Task: estimate the r2SCAN result for an O atom (bonded to 3 In and 1 Zn at 2.05 to 2.28 Å) in amorphous In-Zn-O with In:Zn = 5:1 (defect-free, melt-quenched sample 6) (remark: such values missed their lab check; a learned potential made the glass).
Answer: ¹⁷O QCC (C_Q) 2.48 MHz and EFG asymmetry parameter η 0.55

Q: What does HSE06 on r²SCAN geometries give for an O atom (bonded to 3 Ga; 3.79 Å from the defect) at interstitial H (charge +1; as a hydroxyl; nearest metals Ga at 2.4 Å, Ga at 2.4 Å, Ga at 2.4 Å, Ga at 2.5 Å and Ga at 2.9 Å) in amorphous Ga-Zn oxide (Ga:Zn = 5:1) (remark: such values missed their lab check; a learned potential made the glass)?
A: The ¹⁷O QCC (C_Q) is 5.29 MHz.

Q: What does r2SCAN give for an O atom (bonded to 3 In; 3.26 Å from the defect) at interstitial H (charge -1; as a hydroxyl; nearest metals In at 2.5 Å, In at 2.6 Å, In at 2.8 Å, In at 3.0 Å and In at 3.3 Å) in amorphous In-Ga-O with In:Ga = 3:1 (remark: such values missed their lab check; a learned potential made the glass; it may ionize in a larger cell; metals trap two of the electrons, and in HSE06 such forms are almost never as stable as charge +1)?
A: The ¹⁷O QCC (C_Q) is 3.59 MHz and the EFG asymmetry parameter η is 0.65.

Task: estimate the HSE06 on r²SCAN geometries result for an O atom (bonded to 2 Ga and 1 Zn at 1.82 to 1.98 Å) (the lower in coupling of 2 such) in amorphous Ga-Zn-O with Ga:Zn = 2:1 (defect-free, melt-quenched sample 8) (remark: such values missed their lab check; a learned potential made the glass).
Answer: ¹⁷O QCC (C_Q) 5.49 MHz

Task: estimate the HSE06 on r²SCAN geometries result for an O atom (bonded to 1 In, 1 Ga and 2 Zn at 1.84 to 2.22 Å) in amorphous multicomponent oxide with In, Ga and Zn cations in a mole ratio of 2:1:3 (defect-free, melt-quenched sample 6) (remark: such values missed their lab check; a learned potential made the glass).
Answer: ¹⁷O QCC (C_Q) -2.56 MHz

Task: estimate the r2SCAN result for an O atom (bonded to 3 In and 1 Zn; 3.70 Å from the defect) at interstitial H (charge -1; as a hydroxyl; nearest metals In at 2.5 Å, In at 2.7 Å, In at 2.8 Å, In at 2.8 Å and In at 3.1 Å) in amorphous In-Zn oxide (In:Zn = 1:1) (remark: such values missed their lab check; a learned potential made the glass; it may ionize in a larger cell; metals trap two of the electrons, and in HSE06 such forms are almost never as stable as charge +1).
Answer: ¹⁷O QCC (C_Q) 2.86 MHz and EFG asymmetry parameter η 0.84

Task: estimate the r2SCAN result for an O atom (bonded to 2 Ga and 1 Zn at 1.83 to 1.93 Å) (the lower in coupling of 2 such) in amorphous Ga-Zn-O with Ga:Zn = 1:2 (defect-free, melt-quenched sample 3) (remark: such values missed their lab check; a learned potential made the glass).
Answer: ¹⁷O QCC (C_Q) 4.69 MHz and EFG asymmetry parameter η 0.26

Task: estimate the HSE06 on r²SCAN geometries result for an O atom (bonded to 2 In and 1 Ga; 2.21 Å from the defect) at interstitial H (charge +1; as a hydroxyl; nearest metals Ga at 2.5 Å, In at 2.6 Å, In at 2.8 Å, In at 2.8 Å and In at 3.1 Å) in amorphous multicomponent oxide with In, Ga and Zn cations in a mole ratio of 2:3:1 (remark: such values missed their lab check; a learned potential made the glass).
Answer: ¹⁷O QCC (C_Q) 3.37 MHz

Q: What does LAK on r²SCAN geometries give for an O atom (bonded to 3 Ga; 2.70 Å from the defect) at an O vacancy holding one H (charge -1; as H on metal; the missing O was bonded to 1 In and 2 Ga; nearest metals Ga at 1.4 Å, Ga at 1.6 Å, In at 2.4 Å, Ga at 2.8 Å and Ga at 3.4 Å) in amorphous In-Ga-O with In:Ga = 1:5 (remark: such values missed their lab check; a learned potential made the glass; metals trap two of the electrons, and in HSE06 such forms are almost never as stable as charge +1)?
A: The ¹⁷O QCC (C_Q) is 5.57 MHz.

Q: What does r2SCAN give for an O atom (bonded to 2 In, 1 Ga and 1 Zn; 3.17 Å from the defect) at interstitial H (charge -1; as H on metal; nearest metals Zn at 1.9 Å, Ga at 2.0 Å, In at 2.1 Å, In at 3.1 Å and In at 3.1 Å) in amorphous multicomponent oxide with In, Ga and Zn cations in a mole ratio of 10:1:1 (remark: such values missed their lab check; a learned potential made the glass; usually not the lowest form at this charge)?
A: The ¹⁷O QCC (C_Q) is 4.14 MHz and the EFG asymmetry parameter η is 0.42.

Task: estimate the r2SCAN result for an O atom (bonded to 1 Ga and 3 Zn; 3.76 Å from the defect) at interstitial H (charge -1; as H on metal; nearest metals Zn at 1.7 Å, Zn at 1.7 Å, Ga at 3.1 Å, Ga at 3.2 Å and Ga at 3.4 Å) in amorphous Ga-Zn-O with Ga:Zn = 1:1 (remark: such values missed their lab check; a learned potential made the glass; usually not the lowest form at this charge).
Answer: ¹⁷O QCC (C_Q) -2.56 MHz and EFG asymmetry parameter η 0.65

Task: estimate the LAK on r²SCAN geometries result for an O atom (bonded to 3 Ga; 2.55 Å from the defect) at an O vacancy holding one H (charge +1; as H on metal; the missing O was bonded to 1 In and 2 Ga; nearest metals Ga at 1.9 Å, In at 2.2 Å, Ga at 2.3 Å, Ga at 3.1 Å and Ga at 3.7 Å) in amorphous In-Ga oxide (In:Ga = 1:2) (remark: such values missed their lab check; a learned potential made the glass).
Answer: ¹⁷O QCC (C_Q) 4.70 MHz